DFT results

[r2SCAN] Sr4Au4Bi3Sb (P-43m): E_form = -0.82 eV/atom
[r2SCAN] trigonal Hf2Se3TaTe3 (P3m1) (remark: doubtful: it includes the strain energy of another functional's geometry): E_form = -1.03 eV/atom
[r2SCAN+SOC] trigonal AgAu2CaZn2 (P-3m1): E_form = -0.45 eV/atom
[optB88-vdW] tetragonal Hf4RhZn (P4/mmm) (remark: doubtful: it includes the strain energy of another functional's geometry): E_form = -0.43 eV/atom